{"formula": "Ti2GeSi3", "sg": "C2", "case": "neutral Si-on-Ti antisite (next to 3 Ge and 7 Si), 36-atom cell", "xc": "GGA-PBEsol", "mean radial shift ⟨Δr⟩ of the defect's first neighbours (negative if inward) [Å]": 0.047, "largest host-atom relaxation distance [Å]": 0.206}
{"formula": "tetragonal GaYN2", "sg": "P-4m2, #115", "case": "neutral yttrium-site vacancy, 32-atom cell", "xc": "GGA-PBEsol", "mean radial shift ⟨Δr⟩ of the defect's first neighbours (negative if inward) [Å]": 0.154, "largest host-atom relaxation distance [Å]": 0.328}